trigonal Ta8Au3C4 (P-3m1, #164) by DFT (r2SCAN) -> density 15.82 g/cm³, energy above competing phases 25 meV/atom, cohesive energy 7.49 eV/atom, states at Fermi level 0.42 per eV per atom
Mg2CdZn2Te5 (I-4m2) by r²SCAN+rVV10 -> bulk modulus 44 GPa